Computed values

Sn2PbSiO8 (space group Cmmm) by rMS-RPBEl → theoretical Eg (direct) 0.598 eV
Y3CuIn2Al3 (space group P-62m) by DFT (PBEsol) → bulk elastic modulus 79 GPa
iron silicide (FeSi2) (space group P4/mmm), -2% uniaxial strain along [001] by HSE06 hybrid DFT (remark: without LO-TO splitting) → highest Γ-point phonon frequency 620 cm⁻¹
gallium aluminum nitride (GaAl2N3) (space group Immm), +1.5% biaxial strain in the (010) plane, other dimensions held by r2SCAN meta-GGA → energy relative to the unstrained structure 6.767 meV atom⁻¹, average in-plane stress (tensile positive) 8.327 GPa